Simulation summary

We ran MACE-MPA-0 (machine-learned potential) on PtRu (No. 123) (in the unit cell of FePt) and found that its minimum optical phonon frequency ω_min at the Γ point (imaginary modes negative) is 169.9 cm^-1.

We ran PET-OMAD-S (machine-learned potential) on Au2Ta3 (No. 139) and found that its minimum optical phonon frequency ω_min at the Γ point (imaginary modes negative) is 86.81 cm^-1.

When Al3As2Ga2P3 (No. 44) is calculated with r²SCAN, the minimum optical phonon frequency ω_min at the Γ point (imaginary modes negative) is 84.51 cm^-1, the directionally averaged lattice thermal conductivity κ_L at 300 K is 34.46 W/(m·K) and the orientation-averaged phonon thermal conductivity at 300 K for isotopically pure material is 34.97 W/(m·K).

When CsCl-type rhodium aluminide (uniaxial [110] strain of -2%) is calculated with HSE, the minimum optical phonon frequency ω_min at the Γ point (imaginary modes negative) is 270.4 cm^-1.

When In3AlP2As2 (P3m1) (-3% uniaxial strain along [1-100]) is calculated with GGA-PBEsol, the minimum optical phonon frequency ω_min at the Γ point (imaginary modes negative) is 34.42 cm^-1.

When Ca3P4Zn2 (No. 12) is calculated with r²SCAN, the minimum optical phonon frequency ω_min at the Γ point (imaginary modes negative) is 105.0 cm^-1.

When Al2B3N5 (Imm2) is calculated with GGA-PBEsol, the minimum optical phonon frequency ω_min at the Γ point (imaginary modes negative) is 246.0 cm^-1, the directionally averaged lattice thermal conductivity κ_L at 300 K is 102.7 W/(m·K) and the orientation-averaged phonon thermal conductivity at 300 K for isotopically pure material is 106.4 W/(m·K).

We ran GGA-PBEsol on Ca4NSbTe (Cmcm) and found that its minimum optical phonon frequency ω_min at the Γ point (imaginary modes negative) is 76.22 cm^-1.